Computed values

At the B1WC level, Zn2Mg2SSe3 (P3m1, no. 156) (uniaxial [11-20] strain of +2%, laterally clamped) shows a computed band gap of 2.47 eV.
According to HSE06, ferric antimonate (FeSbO4) (Cmmm, no. 65) has a magnetic moment of 0.83 μB/atom.
According to r2SCAN, K2NaLiSe2 (P-4m2) has a static dielectric constant of 9.0.
According to r²SCAN+rVV10, CuAu7 (Fm-3m, no. 225) has a density of states within about 0.2 eV of the Fermi level of 0.290 states/eV per atom.
According to PBEsol, CaMg3 (P63/mmc) has a density of states within about 0.2 eV of the Fermi level of 0.565 states/eV per atom.
At the rVV10 level, Hf4TiS6Se4 (P3m1) (+1% uniaxial strain along [1-100]) shows a lowest optical phonon at the zone centre (negative if imaginary) of 12.74 cm⁻¹.
At the MS0 level, CaNaSb (F-43m, no. 216) shows a volume of 33.9 Å³/atom.
According to HSE06, Rb2ThCl4IBr (Cm) has a lowest optical phonon at the zone centre (negative if imaginary) of 14.15 cm⁻¹.